DFT results

Crystal	Symmetry	Case	Theory	Remark	Result
Ga-Zn-O in the amorphous phase (Ga:Zn at. ratio 1:1)	-	Ga atom (neighbours O at 1.83, 1.83, 1.85 and 1.85 Å; nearest metal Ga at 3.04 Å; 4.7 Å from the defect) at an O vacancy holding one H (charge 0; as H on metal; the missing O was bonded to 2 Ga and 1 Zn; nearest metals Ga at 1.6 Å, Ga at 2.0 Å, Zn at 2.2 Å, Ga at 3.3 Å and Ga at 3.5 Å)	LAK on r2SCAN geometries	not checked against measurements; a learned potential made the glass; it may ionize in a larger cell; the isotropic part lacks core polarization; this form is never the stable one in HSE06	isotropic hyperfine parameter for ⁶⁹Ga 88.0 MHz; ⁶⁹Ga principal HFCC (smallest in magnitude) 86.0 MHz; ⁶⁹Ga hyperfine principal value (intermediate in magnitude) 86.0 MHz; largest-magnitude principal component of the gallium-69 hyperfine interaction 93.0 MHz
gaseous InCl2(OSiH3)⁻	-	doublet, anion of: dichloro(siloxo)indium	ωB97X-D3(BJ)	-	Hirshfeld atomic charge of In 0.33 e; partial charge per Cl atom (Hirshfeld) -0.40 e; Hirshfeld charge on the siloxo ligand -0.53 e; Hirshfeld spin population on the In atom 0.70; Hirshfeld spin population per Cl atom 0.10; Hirshfeld spin population on the siloxo ligand 0.08
InGaZnO4 (amorphous)	-	O atom (bonded to 2 In and 2 Ga; 3.44 Å from the defect) at interstitial H (charge -1; as a hydroxyl; nearest metals Zn at 2.2 Å, Zn at 2.3 Å, Ga at 2.4 Å, In at 2.7 Å and In at 3.0 Å)	HSE06 on r2SCAN geometries	such values missed their lab check; a learned potential made the glass; it may ionize in a larger cell; metals trap two of the electrons, and in HSE06 such forms are almost never as stable as charge +1; includes a lasting rearrangement of the glass	¹⁷O quadrupolar coupling constant C_Q -2.03 MHz
η-phase (Ni2Nb3Si)	-	geometry optimized at the r²SCAN level	LAK + Boltzmann transport with a constant mean free path	not checked against measurements	three-axis-averaged transverse orbital Δρ/ρ(0) at Bℓ = 100 T nm (ℓ the mean free path) 5.8 %; three-axis-averaged transverse orbital Δρ/ρ(0) at Bℓ = 1000 T nm (ℓ the mean free path) 100 %; orbital LMR at B × MFP = 100 T nm (mean of three axes) 3.5 %; orbital LMR at B × MFP = 1000 T nm (mean of three axes) 36 %
isolated phosphorus adatom on an unsupported 2H-MoTe2 monolayer	-	-	hybrid DFT (HSE06)	such sites, shapes and spins missed their lab check	N_↑ − N_↓ (q = +2) 1 μ_B; P–Te bond length to the nearest neighbor (q = +2) 2.45 Å; vertical height of P above the outermost atomic layer of the monolayer, charge state +2 1.09 Å; Bader charge on P (q = +2) -0.22 e; P–Te bond length to the nearest neighbor (q = +1) 2.43 Å; vertical height of P above the outermost atomic layer of the monolayer, charge state +1 2.25 Å
Cu	Fm-3m	open step along [11-2] on the (111) surface, unreconstructed, one layer high, from the vicinal (243) surface with terraces 7.6 Å wide	DFT (PBEsol)	-	relaxation-induced lowering of the step energy E_step per repeat unit along the edge 84 meV; broken-bond count per step-edge repeat length (terrace contribution subtracted, neighbour cut-off 3.03 Å) 4; repeat distance along the step 4.37 Å; ledge height 2.06 Å
the reaction Si2H6* → SiH3SiH2* + H* on Si-terminated C54-TiSi2(111) precovered with 10.3 Cl per nm²	-	1.36 nm² cell	RPBE//rev-vdW-DF2	not checked against measurements; the surface itself rearranges; the layer rearranges into a lower form than its reference; an adsorbed state may be short-lived; it may split as it lands; the layer rearranges into a higher form than its reference, and a lower one may exist; the layer has a lower arrangement that the search missed; may include a further rebuilding of the surface	reaction energy E_rxn, non-interacting separate adsorbates 0.48 eV
Σ83 (735)[11-2] symmetric tilt grain boundary in rock-salt HfN	-	-	DFT (PBEsol)	not checked against measurements	GBE (grain boundary energy) 2.419 J m⁻²
gas-phase dissociative electron attachment e⁻ + MgMe(NH2) → Mg(NH2) + CH3⁻	-	-	CCSD(T)//ωB97X-D3(BJ)	not checked against measurements	thermochemical reaction threshold ΔE(0 K) 2.70 eV
elementary step AlH2F* → AlH2* + F* at the Al/Co-terminated (110) surface of CoAl	-	-	optB88-vdW//rev-vdW-DF2	the same calculation in rev-vdW-DF2 missed its lab check	forward activation barrier from the adsorbed reactant 1.27 eV; transition-state energy relative to the gas-phase reactant -1.98 eV
gas-phase dissociative ionization e⁻ + GeCl4(NMe3) → GeCl4 + NMe3⁺ + 2 e⁻	-	-	r2SCAN-D4//ωB97X-D3(BJ)	not checked against measurements	thermochemical reaction threshold ΔE(0 K) 7.70 eV
bare Co(0001)	-	tetrakis(dimethylamido)hafnium adsorbed on a full inhibitor layer of aniline (bound by aniline → C6H6N* + ½ H2; 2.0 per nm²), less one molecule per cell,, 1.47 nm² cell	transition-state theory on r2SCAN+rVV10	not checked against measurements; it binds more strongly between the inhibitors; rates may be too high at low temperature; with estimated vibrations	Arrhenius desorption activation energy of the intact molecule at 250 °C 1.14 eV; log10(ν_des / s⁻¹) for desorption of the intact molecule at 250 °C 19.1; base-10 logarithm of the rate constant for desorption of the intact molecule in s⁻¹ at 150 °C 5.5; base-10 logarithm of the rate constant for desorption of the intact molecule in s⁻¹ at 250 °C 8.1; base-10 logarithm of the rate constant for desorption of the intact molecule in s⁻¹ at 350 °C 9.9
Sn_3 on clean Si(100)-p(2×2) with buckled dimers	-	most favorable stacked or standing-up configuration	r2SCAN+rVV10	-	minimum Sn-Sn interatomic distance in the cluster 2.81 Å; distance to the nearest surface Si atom 2.59 Å; cluster charge by Bader (QTAIM) partitioning 0.40 e; sum of the Hirshfeld spin moments of the cluster atoms 0.0 μ_B; cluster–substrate binding energy excluding the relaxation of the detached cluster (positive = bound) 3.72 eV
4H-SiC	P63mc	interstitial N next to interstitial O, 4H polytype, charge +2, spin 1/2, about Cs symmetry, nucleus: O with 1 C at 1.43 Å and 2 Si at 1.71 to 1.74 Å, part of the defect, 2.11 Å from the atom with the most spin	r2SCAN on HSE06 geometries	-	oxygen-17 quadrupole coupling constant (QCC) 8.70 MHz; integrated spin magnetization in the atom's Voronoi volume 0.015 electrons
Cl_O in amorphous In-Ga-Zn-O (In:Ga:Zn = 1:1:2)	-	parent site O, CN = 4: Ga 1.88 Å, Zn 2.02 Å, Zn 2.07 Å, Zn 2.08 Å, Fermi level: CBM, references: ½Cl2, ½O2	HSE06 (relaxed in HSE06)	a learned potential made the glass; not checked against measurements; one site in one model; may include the glass's own relaxation	E_form, charge state +1 1.86 eV; E_form, charge state -1 4.04 eV
gas-phase reaction BiH2(SH) → BiH2 + SH	-	-	ωB97M(2)//PBE0-D3(BJ)	not checked against measurements	enthalpy of bond dissociation at 298 K 225.6 kJ/mol